Computed values

an O vacancy with added 2 F near the interface of amorphous SiO2 on amorphous InGaZnO4, 1.6 Å into the amorphous SiO2 from interface 1
functional: HSE06
remark: one site in one model; not checked against measurements
EB (positive = exothermic binding) from 2 atomic F, same charge 0 on both sides of the reaction: 9.98 eV
total detachment energy of 2 F to free atoms, Fermi level at the valence band edge of amorphous InGaZnO₄: 3.65 eV
energy released on binding 2 free F atoms, for EF at mid-gap of amorphous InGaZnO₄: 6.27 eV
Eb relative to 2 free F atoms (positive if bound), EF at the CBM of a-InGaZnO₄: 8.89 eV